Calculated properties

[PBE+D3(BJ)] SbTaBi2Cl2 (space group P-6m2): density of states within about 0.2 eV of the Fermi energy = 0.455 states/eV per atom
[PBE+D3(BJ)] ScB3N4 (space group Pmm2), on the lattice of AlB3N4: density of states within about 0.2 eV of the Fermi energy = 0.210 states/eV per atom